Calculated properties

Within GGA-PBEsol, GaV2Si3 [Fdd2] is found to have a formation enthalpy of -0.22 eV/atom. Within HSE, a Ga-for-Al substitution (site 1 of 6) in Al6CuNi3 [P3m1] (16.7% Ga substitution) is found to have a density of states N(E) averaged over approximately EF ± 0.4 eV of 0.178 states/eV per atom. Within GGA-PBEsol, CaCu2Ga3 [P6/mmm] is found to have a density of states N(E) averaged over approximately EF ± 0.4 eV of 0.258 states/eV per atom. a HgAg2GeTe4(100) slab [I-42m] (15.8 Å slab) was studied in HSE12s, where its electron affinity (EA) equals 4.87 eV. Within r2SCAN+rVV10, ordered Ga0.4Al0.6As [Cm] is found to have a calculated max. energy gap near EF of 1.724 eV and a calculated occupied-unoccupied gap of 1.724 eV. Ca substituting for Y (5-fold site) in Y5Ir3 [Cc] (1 in 20) was studied in rev-vdW-DF2 (remark: doubtful: it includes the strain energy of another functional's geometry), where its substitutional energy equals 0.52 eV. Within r²SCAN, a Ga2Y2Se(11-20) slab [R-3m] (6.1 Å slab) is found to have an average distance from each atom to its closest neighbor of 2.736 Å, an extent of the slab's atomic coordinates along the surface normal of 4.560 Å and a minimum atomic pair distance r_min of 2.473 Å. Within r²SCAN, a La-for-Sr substitution in AgPdSrSi2 [I-4m2] (1/5 substitution) is found to have a density of states N(E) averaged over approximately EF ± 0.4 eV of 0.395 states/eV per atom. an Al2ZnBa2(010) slab [Immm] (13.7 Å slab) was studied in DFT-LDA, where its electron work function equals 3.31 eV. Within HSE, PtPdRb2O4 [Pm] is found to have a density of states N(E) averaged over approximately EF ± 0.4 eV of 0.446 states/eV per atom. The (100) surface of CuBiS2 [Fdd2] (7.6 Å film) was studied in HSE, where its calculated E_gap equals 1.62 eV. In the lab, bulk CuBiS2 (Pnma) shows a band gap of 1.65 eV (approximate value). AuRh3La2 [R-3m] was studied in HSE, where its density of states N(E) averaged over approximately EF ± 0.4 eV equals 0.524 states/eV per atom. Within GGA-PBEsol, a neutral Th vacancy in Os2Th [Fd-3m] (24-atom host supercell) is found to have a density of states N(E) averaged over approximately EF ± 0.4 eV of 1.001 states/eV per atom. Within r²SCAN, Cd2AlAg3Ba3Ge6 [F222] is found to have an average volume per atom of 23.5 Å^3/atom. A Li-for-Sn substitution in 4H-tin(IV) sulfide (1/8 substitution) was studied in MACE-MPA-0 (machine-learned potential) (remark: doubtful: it includes the strain energy of another functional's geometry), where its substitutional energy equals 2.24 eV. A Si-for-Sb substitution in Hf4C2SbTe [P-6m2] (1/4 substitution) was studied in HSE, where its substitutional energy equals 0.48 eV. Within r2SCAN+D3(BJ), a B-for-C substitution in Si4CGe3 [Pmm2] (1/4 substitution) is found to have a calculated occupied-unoccupied gap of 0.000 eV. Within r²SCAN, a NpSi(001) slab [Cmcm] (10.2 Å slab) is found to have an average distance from each atom to its closest neighbor of 2.363 Å, an extent of the slab's atomic coordinates along the surface normal of 9.024 Å and a minimum atomic pair distance r_min of 2.285 Å. Within HISS+SOC, a RhZr4Ge(100) slab [I422] (6.5 Å slab) is found to have an electron work function of 3.09 eV. Within HISS, NaGaAs [C2/m] is found to have a calculated E_gap of 0.86 eV. Within GGA-PBEsol, a Co3Si(010) slab [Cmcm] (11.0 Å slab) is found to have an average distance from each atom to its closest neighbor of 2.318 Å, an extent of the slab's atomic coordinates along the surface normal of 9.421 Å and a minimum atomic pair distance r_min of 2.292 Å. ZrTl4Te4 [C2/m] was studied in MACE-MPA-0 (machine-learned potential) (remark: doubtful: it relaxed to a cell whose proportions differ from the given one's by over 8%), where its formation enthalpy equals -0.51 eV/atom. Within r²SCAN, a neutral Ni vacancy (next to 4 Fe, 4 Ni and 4 Pt) in Ni5Pt3Fe4 [P4/mmm] (48-atom host supercell) is found to have a density of states N(E) averaged over approximately EF ± 0.4 eV of 0.776 states/eV per atom, a spin polarization around the Fermi energy of -63.12 %, a net spin magnetisation per cell of 68.43 Bohr magnetons and a max. atomic spin moment ms of 3.177 Bohr magnetons. Within HISS, a La-for-Y substitution (site 3 of 3) in ordered Mg0.5Zn1.5Y [P-3m1] (1/12 substitution) is found to have a density of states N(E) averaged over approximately EF ± 0.4 eV of 0.388 states/eV per atom.